Simulation summary

PBEsol ΔSCF on r2SCAN geometries run on wurtzite gallium mononitride (#186), nearest-neighbor Si_Ga–Li_Ga pair, charge -1, atom: Li with 4 N at 2.01 to 2.13 Å, part of the defect (remark: such values missed their lab check, which had only other elements) finished: Li 1s BE shift referenced to the lithium-on-gallium defect with charge -2 = 0.61 eV
PBEsol ΔSCF on r2SCAN geometries run on β-gallia, nearest-neighbor Li_Ga–F_O pair, charge -1, on the O site with 3 Ga at 1.84 to 1.94 Å and the Ga site with 4 O at 1.84 to 1.87 Å, atom: Li with 3 O at 1.84 to 1.90 Å and 1 F at 1.98 Å, part of the defect (remark: such values missed their lab check, which had only other elements) finished: Li 1s BE shift referenced to the lithium-on-gallium defect with charge -2 = 0.11 eV